Relaxed structures from a DFT study of Na on Zn's site at the Se core of the 30° Shockley partial in ZnSe (F-43m)

They can include metastable forms and reference structures, such as a clean host or a free molecule. Learned potentials proposed many of the starting structures, and made any amorphous part.

The defect in the dipole's cell (NaSe288Zn287, charge +1), relaxed in r2SCAN:
576
Lattice="21.4935 -19.6491 0.9503 20.2659 19.6491 -1.1305 0 0 16.0278" pbc="T T T"
Se 11.007 9.39 -0.541
Zn 27.235 10.241 -0.518
Se 27.234 12.673 -0.476
Se 15.693 6.12 -0.382
Zn 24.952 6.966 -0.411
Se 17.99 9.387 -0.379
Se 24.935 9.406 -0.427
Zn 13.33 10.185 -0.438
Zn 20.302 10.207 -0.374
Se 13.36 12.662 -0.436
Zn 15.689 13.462 -0.361
Zn 22.629 13.49 -0.379
Zn 22.718 3.683 -0.268
Se 22.66 6.128 -0.35
Zn 18.003 6.931 -0.347
Se 20.316 12.661 -0.35
Se 22.669 15.941 -0.304
Zn 18.081 16.758 -0.262
Se 25.237 -0.422 -0.074
Zn 20.581 0.404 -0.099
Zn 27.484 0.462 -0.098
Se 16.146 -3.691 0.131
Zn 25.421 -2.88 0.115
Se 30.204 -3.617 0.226
Se 13.916 -6.975 0.333
Zn 30.186 -6.121 0.317
Zn 11.549 -2.909 0.281
Zn 9.287 -6.186 0.535
Se 9.278 -3.763 0.6
Zn 32.558 -2.914 0.573
Se 37.239 -3.721 0.664
Zn 4.719 -2.874 0.763
Se 39.706 -0.43 0.817
Se 4.852 -0.429 0.912
Se 32.774 -0.418 0.86
Zn 9.443 0.404 0.927
Zn 37.425 0.412 0.861
Zn 2.566 0.433 0.982
Se 37.58 2.86 1.058
Zn 5.029 3.694 1.152
Zn 33.083 3.787 1.202
Se 9.853 2.767 1.252
Se 33.068 6.202 1.27
Zn 30.742 0.665 1.402
Zn 7.525 6.956 1.409
Se 30.754 3.03 1.453
Zn 12.144 3.554 1.534
Se 12.162 6.061 1.531
Zn 28.409 7.018 1.459
Se 28.406 9.442 1.472
Zn 26.084 13.495 1.542
Se 26.128 6.153 1.588
Zn 14.471 6.89 1.608
Se 14.498 9.368 1.57
Se 21.466 9.393 1.627
Zn 16.815 10.184 1.622
Zn 23.771 10.221 1.584
Se 16.844 12.65 1.642
Se 23.775 12.666 1.614
Se 16.953 2.85 1.72
Se 23.892 2.855 1.743
Zn 19.25 3.67 1.744
Zn 26.155 3.719 1.661
Se 19.184 6.121 1.662
Zn 21.486 6.944 1.652
Zn 19.164 13.474 1.659
Se 19.219 15.933 1.733
Zn 21.542 16.775 1.715
Se 14.84 -0.43 1.934
Se 21.764 -0.421 1.92
Se 28.703 -0.406 1.93
Zn 17.123 0.406 1.903
Zn 24.047 0.411 1.909
Se 24.181 -16.767 2.067
Zn 19.637 -15.946 2.131
Se 19.618 -3.684 2.082
Se 26.634 -3.666 2.14
Zn 14.969 -2.874 2.129
Zn 21.921 -2.872 2.073
Se 19.704 -13.496 2.204
Se 26.663 -13.49 2.208
Zn 22.031 -12.675 2.184
Se 22.045 -10.216 2.204
Zn 17.418 -9.395 2.243
Zn 24.369 -9.408 2.222
Se 17.381 -6.95 2.22
Se 24.354 -6.942 2.183
Zn 19.689 -6.135 2.17
Zn 26.673 -6.141 2.23
Zn 28.959 -2.893 2.187
Zn 15.126 -12.65 2.291
Se 15.106 -10.217 2.327
Se 29.009 -10.206 2.294
Se 31.356 -6.932 2.341
Zn 12.746 -6.156 2.338
Se 12.694 -3.727 2.292
Zn 31.336 -9.424 2.398
Zn 10.458 -9.408 2.48
Se 10.442 -6.981 2.527
Zn 33.693 -6.173 2.511
Se 33.741 -3.692 2.579
Zn 8.15 -2.894 2.617
Zn 36.096 -2.902 2.671
Se 5.835 -3.716 2.753
Se 8.268 -0.494 2.817
Zn 40.875 0.419 2.831
Se 36.247 -0.435 2.853
Zn 34 0.459 2.885
Se 1.403 -0.418 2.971
Zn 5.957 0.41 2.97
Se 6.015 2.799 3.143
Zn 36.478 3.712 3.075
Se 34.152 2.885 3.185
Zn 31.911 7.012 3.29
Se 8.675 6.188 3.392
Se 29.589 6.227 3.449
Zn 29.552 3.819 3.471
Zn 10.968 6.935 3.502
Se 11.025 9.422 3.461
Zn 27.233 10.237 3.488
Se 27.226 12.667 3.532
Se 13.412 2.83 3.616
Na 8.619 3.415 3.58
Se 15.685 6.105 3.62
Zn 24.952 6.965 3.596
Se 17.988 9.381 3.628
Se 24.933 9.404 3.581
Zn 13.343 10.205 3.563
Zn 20.299 10.203 3.632
Se 13.367 12.678 3.57
Zn 15.696 13.471 3.645
Zn 22.628 13.486 3.629
Se 27.33 2.887 3.669
Zn 15.719 3.642 3.692
Zn 22.719 3.683 3.738
Se 22.66 6.128 3.658
Zn 17.995 6.922 3.657
Se 20.315 12.658 3.658
Se 22.668 15.935 3.706
Zn 18.086 16.763 3.746
Se 20.434 2.851 3.758
Se 18.3 -0.42 3.917
Se 25.234 -0.422 3.93
Zn 13.573 0.391 3.874
Zn 20.589 0.405 3.91
Zn 27.481 0.462 3.908
Se 11.322 -0.545 3.977
Se 20.761 -16.779 4.127
Zn 23.098 -15.951 4.11
Se 16.145 -3.69 4.136
Se 23.111 -3.682 4.09
Zn 18.44 -2.868 4.075
Zn 25.421 -2.88 4.122
Se 23.177 -13.493 4.183
Zn 18.57 -12.669 4.216
Zn 25.516 -12.686 4.213
Se 18.569 -10.22 4.241
Se 25.532 -10.213 4.229
Zn 20.887 -9.404 4.208
Se 20.86 -6.948 4.176
Se 27.861 -6.921 4.248
Zn 16.212 -6.135 4.224
Zn 23.174 -6.142 4.179
Se 30.205 -3.615 4.235
Se 16.249 -13.496 4.282
Zn 13.943 -9.404 4.338
Zn 27.86 -9.403 4.295
Se 13.913 -6.971 4.331
Zn 30.187 -6.119 4.327
Zn 11.527 -2.913 4.325
Se 11.628 -10.213 4.465
Zn 9.271 -6.177 4.547
Se 9.244 -3.756 4.621
Zn 32.559 -2.913 4.581
Se 37.244 -3.713 4.672
Zn 4.72 -2.887 4.791
Se 39.712 -0.427 4.827
Se 32.772 -0.417 4.866
Zn 37.429 0.412 4.87
Se 4.827 -0.444 4.962
Zn 2.557 0.432 4.989
Se 37.583 2.86 5.066
Zn 5.054 3.679 5.171
Zn 33.082 3.788 5.209
Se 33.067 6.204 5.276
Zn 7.521 6.973 5.341
Zn 30.74 0.665 5.407
Se 30.752 3.03 5.458
Se 12.198 6.116 5.526
Zn 28.409 7.017 5.466
Se 28.405 9.44 5.479
Se 26.128 6.153 5.595
Zn 14.505 6.922 5.611
Se 14.51 9.391 5.576
Se 21.466 9.393 5.635
Zn 16.826 10.197 5.629
Zn 23.771 10.221 5.592
Se 16.849 12.66 5.649
Se 23.777 12.666 5.623
Zn 26.088 13.489 5.554
Se 10.117 2.693 5.712
Se 16.944 2.852 5.721
Se 23.892 2.855 5.749
Zn 12.307 3.646 5.661
Zn 19.244 3.668 5.745
Zn 26.155 3.719 5.668
Se 19.182 6.12 5.668
Zn 21.484 6.943 5.659
Zn 19.169 13.479 5.667
Se 19.223 15.937 5.742
Zn 21.545 16.777 5.725
Se 14.806 -0.428 5.904
Se 21.767 -0.422 5.927
Se 28.701 -0.406 5.936
Zn 17.099 0.406 5.889
Zn 24.05 0.412 5.916
Zn 10.42 0.319 6.007
Se 24.197 -16.771 6.135
Zn 19.641 -15.947 6.141
Se 19.618 -3.684 6.087
Se 26.633 -3.667 6.148
Zn 14.97 -2.867 6.132
Zn 21.921 -2.873 6.079
Se 19.706 -13.497 6.212
Se 26.665 -13.499 6.219
Zn 22.034 -12.677 6.19
Se 22.045 -10.218 6.211
Zn 17.416 -9.396 6.248
Zn 24.37 -9.41 6.227
Se 17.38 -6.95 6.224
Se 24.353 -6.943 6.191
Zn 19.688 -6.135 6.175
Zn 26.672 -6.143 6.24
Zn 28.958 -2.893 6.195
Zn 15.124 -12.648 6.296
Se 15.103 -10.215 6.331
Se 29.008 -10.198 6.324
Zn 12.749 -6.174 6.346
Se 12.703 -3.744 6.301
Zn 31.34 -9.427 6.397
Se 31.357 -6.934 6.351
Zn 10.458 -9.416 6.483
Se 10.444 -6.99 6.524
Zn 33.693 -6.174 6.519
Se 33.741 -3.692 6.587
Zn 8.15 -2.874 6.668
Zn 36.095 -2.902 6.678
Se 5.846 -3.722 6.771
Zn 40.878 0.417 6.846
Se 8.228 -0.452 6.866
Se 36.244 -0.435 6.858
Zn 6.001 0.479 6.938
Zn 33.997 0.458 6.891
Se 1.409 -0.416 6.991
Zn 36.476 3.712 7.08
Se 6.305 2.906 7.17
Se 34.151 2.885 7.191
Zn 31.91 7.012 7.298
Zn 8.729 3.657 7.421
Se 8.667 6.125 7.384
Zn 29.551 3.818 7.477
Se 29.589 6.226 7.456
Zn 11.003 6.899 7.51
Se 11.009 9.389 7.469
Zn 27.236 10.237 7.497
Se 27.236 12.668 7.542
Se 15.702 6.127 7.632
Zn 24.952 6.966 7.603
Se 17.995 9.393 7.637
Se 24.935 9.405 7.588
Zn 13.331 10.187 7.57
Zn 20.306 10.212 7.641
Se 13.36 12.663 7.578
Zn 22.635 13.497 7.636
Se 13.526 2.845 7.69
Se 27.33 2.887 7.676
Zn 15.811 3.674 7.738
Zn 22.718 3.683 7.743
Se 22.66 6.128 7.664
Zn 18.011 6.937 7.667
Se 20.321 12.666 7.665
Zn 15.689 13.462 7.652
Se 22.682 15.948 7.713
Se 20.431 2.852 7.763
Zn 18.081 16.758 7.753
Se 18.289 -0.419 7.91
Se 25.235 -0.422 7.937
Zn 13.741 0.42 7.942
Zn 20.581 0.405 7.91
Zn 27.482 0.462 7.915
Se 20.756 -16.779 8.146
Zn 23.082 -15.944 8.14
Se 16.145 -3.692 8.138
Se 23.111 -3.682 8.096
Zn 18.439 -2.865 8.08
Zn 25.42 -2.879 8.128
Se 11.512 -0.505 8.099
Se 23.176 -13.488 8.196
Zn 18.567 -12.668 8.221
Zn 25.518 -12.688 8.216
Se 18.567 -10.219 8.246
Se 25.529 -10.217 8.24
Zn 20.884 -9.403 8.211
Se 20.858 -6.948 8.181
Zn 16.212 -6.136 8.227
Zn 23.172 -6.141 8.184
Se 30.203 -3.618 8.243
Se 16.247 -13.495 8.287
Zn 13.943 -9.408 8.345
Zn 27.854 -9.406 8.317
Se 13.914 -6.974 8.342
Se 27.859 -6.924 8.263
Zn 30.186 -6.122 8.335
Zn 11.558 -2.922 8.321
Se 11.626 -10.212 8.473
Zn 9.289 -6.195 8.549
Se 9.284 -3.772 8.618
Zn 32.557 -2.914 8.588
Se 37.239 -3.72 8.679
Zn 4.733 -2.854 8.784
Se 39.701 -0.43 8.832
Se 4.88 -0.401 8.95
Se 32.772 -0.418 8.873
Zn 37.421 0.412 8.876
Zn 2.584 0.432 9.002
Zn 9.397 0.364 8.98
Se 37.576 2.861 9.075
Zn 5.139 3.683 9.181
Zn 33.079 3.787 9.215
Se 33.066 6.202 9.283
Zn 30.74 0.664 9.414
Se 9.826 2.775 9.446
Zn 7.523 6.91 9.396
Se 30.75 3.029 9.465
Se 12.165 6.057 9.54
Zn 28.41 7.016 9.473
Se 28.408 9.439 9.487
Zn 12.185 3.563 9.601
Se 26.128 6.153 9.602
Zn 14.482 6.89 9.619
Se 14.494 9.365 9.583
Se 21.468 9.395 9.642
Zn 16.813 10.184 9.636
Zn 23.773 10.221 9.599
Se 23.776 12.666 9.63
Zn 26.085 13.491 9.558
Zn 26.156 3.719 9.674
Se 19.189 6.124 9.678
Zn 21.49 6.946 9.667
Se 16.842 12.649 9.656
Zn 19.163 13.474 9.673
Se 19.22 15.932 9.747
Zn 21.542 16.776 9.727
Se 16.981 2.848 9.756
Se 23.893 2.856 9.755
Zn 19.273 3.674 9.766
Se 21.765 -0.42 9.929
Se 28.701 -0.407 9.944
Zn 17.154 0.403 9.922
Zn 24.048 0.413 9.92
Se 14.876 -0.441 9.957
Se 24.269 -16.766 10.117
Se 19.618 -3.683 10.09
Zn 14.983 -2.886 10.147
Zn 21.92 -2.871 10.084
Zn 19.631 -15.944 10.153
Se 19.7 -13.493 10.219
Se 26.666 -13.502 10.231
Zn 22.025 -12.668 10.196
Se 22.038 -10.212 10.218
Zn 24.362 -9.406 10.232
Se 17.38 -6.95 10.229
Se 24.35 -6.94 10.197
Zn 19.688 -6.135 10.18
Zn 26.668 -6.138 10.248
Se 26.631 -3.664 10.155
Zn 28.957 -2.894 10.202
Zn 15.123 -12.651 10.302
Se 29.017 -10.25 10.325
Se 15.104 -10.218 10.337
Zn 17.415 -9.395 10.253
Se 12.71 -3.741 10.32
Zn 31.338 -9.439 10.407
Se 31.353 -6.948 10.358
Zn 12.752 -6.169 10.356
Zn 10.46 -9.414 10.494
Se 10.447 -6.987 10.541
Zn 33.69 -6.181 10.526
Se 33.737 -3.699 10.594
Zn 8.153 -2.922 10.634
Zn 36.092 -2.906 10.685
Se 5.837 -3.719 10.77
Zn 40.87 0.421 10.841
Se 8.291 -0.529 10.887
Se 36.241 -0.438 10.866
Zn 33.995 0.457 10.899
Se 1.399 -0.415 10.979
Zn 6.043 0.414 10.995
Zn 36.468 3.713 11.087
Se 6.276 2.855 11.211
Se 34.145 2.884 11.198
Zn 31.91 7.009 11.305
Zn 8.666 3.546 11.427
Se 8.67 6.054 11.417
Zn 29.552 3.817 11.485
Se 29.589 6.225 11.464
Zn 10.99 6.887 11.525
Se 11.003 9.375 11.476
Zn 27.236 10.236 11.503
Se 27.231 12.666 11.545
Se 13.427 2.814 11.646
Se 15.684 6.104 11.636
Zn 24.954 6.966 11.611
Se 17.986 9.381 11.642
Se 24.935 9.405 11.595
Zn 13.327 10.179 11.578
Zn 20.299 10.204 11.647
Se 13.357 12.657 11.584
Zn 22.629 13.49 11.643
Se 27.329 2.887 11.683
Zn 15.737 3.644 11.717
Se 22.663 6.129 11.673
Zn 17.997 6.922 11.672
Se 20.316 12.659 11.672
Zn 15.686 13.46 11.658
Se 22.673 15.942 11.717
Se 20.448 2.85 11.779
Zn 22.73 3.685 11.755
Zn 18.08 16.758 11.757
Se 18.319 -0.426 11.936
Se 25.232 -0.42 11.944
Zn 13.62 0.371 11.896
Zn 20.604 0.404 11.927
Zn 27.48 0.462 11.922
Se 11.367 -0.548 11.975
Se 20.775 -16.776 12.138
Zn 23.111 -15.943 12.116
Se 23.109 -3.679 12.103
Zn 18.45 -2.873 12.091
Zn 25.418 -2.876 12.136
Se 23.172 -13.487 12.194
Zn 18.563 -12.664 12.228
Zn 25.506 -12.678 12.224
Se 25.526 -10.211 12.24
Zn 20.88 -9.398 12.22
Se 20.855 -6.944 12.189
Zn 16.218 -6.142 12.239
Zn 23.169 -6.139 12.191
Se 16.158 -3.699 12.153
Se 30.203 -3.622 12.249
Se 16.244 -13.495 12.295
Se 18.564 -10.216 12.254
Zn 27.856 -9.413 12.306
Se 13.921 -6.982 12.347
Se 27.86 -6.931 12.261
Zn 30.185 -6.127 12.341
Zn 11.539 -2.921 12.346
Zn 13.946 -9.414 12.352
Se 11.628 -10.216 12.48
Zn 9.279 -6.188 12.564
Se 9.258 -3.767 12.638
Zn 32.557 -2.917 12.595
Se 37.238 -3.722 12.685
Zn 4.723 -2.866 12.796
Se 39.706 -0.43 12.835
Se 4.829 -0.413 12.948
Se 32.771 -0.421 12.881
Zn 37.423 0.411 12.882
Zn 2.549 0.438 12.992
Se 37.575 2.859 13.074
Zn 5.104 3.695 13.203
Zn 33.08 3.787 13.224
Se 33.066 6.202 13.292
Zn 30.74 0.663 13.422
Se 9.904 2.792 13.448
Zn 7.508 6.935 13.386
Se 30.751 3.028 13.473
Zn 28.41 7.016 13.481
Se 28.406 9.44 13.494
Zn 12.212 3.633 13.613
Se 12.183 6.102 13.553
Se 26.129 6.153 13.61
Zn 14.501 6.91 13.629
Se 14.5 9.379 13.591
Se 21.465 9.392 13.648
Zn 16.818 10.19 13.643
Zn 23.77 10.222 13.605
Se 23.776 12.667 13.636
Zn 26.087 13.492 13.562
Se 16.954 2.846 13.735
Zn 26.159 3.719 13.684
Se 19.182 6.119 13.683
Zn 21.485 6.943 13.673
Se 16.844 12.654 13.662
Zn 19.164 13.476 13.68
Zn 21.54 16.777 13.732
Se 23.897 2.855 13.767
Zn 19.252 3.668 13.761
Se 19.218 15.934 13.753
Se 14.829 -0.438 13.925
Se 21.772 -0.422 13.948
Se 28.7 -0.407 13.949
Zn 10.279 0.364 13.884
Zn 17.117 0.4 13.906
Zn 24.053 0.412 13.933
Se 24.244 -16.763 14.118
Zn 19.629 -15.943 14.14
Se 19.621 -3.685 14.107
Zn 14.982 -2.877 14.147
Zn 21.924 -2.873 14.096
Se 19.701 -13.493 14.222
Se 26.655 -13.491 14.229
Zn 22.026 -12.667 14.201
Se 22.039 -10.211 14.222
Zn 24.362 -9.404 14.238
Se 17.382 -6.952 14.243
Se 24.35 -6.939 14.202
Zn 19.69 -6.136 14.193
Zn 26.669 -6.14 14.248
Se 26.632 -3.665 14.159
Zn 28.957 -2.894 14.207
Zn 15.123 -12.65 14.312
Se 15.104 -10.217 14.349
Se 29.012 -10.234 14.319
Zn 17.416 -9.396 14.266
Se 12.717 -3.759 14.312
Zn 31.339 -9.44 14.417
Se 31.354 -6.948 14.363
Zn 12.755 -6.186 14.359
Zn 10.46 -9.42 14.5
Se 10.448 -6.995 14.543
Zn 33.691 -6.182 14.533
Se 33.739 -3.699 14.601
Zn 8.15 -2.88 14.67
Zn 36.093 -2.906 14.692
Se 5.843 -3.719 14.773
Se 8.197 -0.453 14.87
Se 36.244 -0.438 14.872
Zn 40.872 0.416 14.851
Zn 5.974 0.486 14.949
Zn 33.998 0.457 14.905
Se 1.403 -0.416 14.991
Zn 36.477 3.712 15.094
Se 6.268 2.906 15.203
Se 34.151 2.884 15.205
Zn 31.911 7.012 15.314
Zn 8.681 3.672 15.379
Se 8.654 6.14 15.408
Zn 29.553 3.818 15.493
Se 29.59 6.226 15.471
Zn 10.993 6.901 15.548
Se 13.474 2.841 15.632
Se 27.332 2.886 15.692
Zn 15.768 3.665 15.72
Se 20.431 2.85 15.78
Se 18.288 -0.42 15.934
Zn 13.708 0.417 15.935
Se 11.485 -0.506 15.972
Se 20.744 -16.779 16.135
Zn 23.063 -15.937 16.105
Se 23.112 -3.682 16.113
Zn 18.44 -2.866 16.098
Se 23.171 -13.483 16.198
Zn 18.568 -12.668 16.237
Zn 25.511 -12.676 16.24
Se 25.527 -10.207 16.245
Zn 20.885 -9.403 16.23
Se 20.859 -6.948 16.199
Zn 16.213 -6.136 16.246
Zn 23.173 -6.142 16.2
Se 16.248 -13.496 16.303
Se 18.568 -10.219 16.263
Zn 27.855 -9.403 16.311
Se 27.86 -6.922 16.263
Zn 13.944 -9.409 16.363
Se 11.627 -10.212 16.49
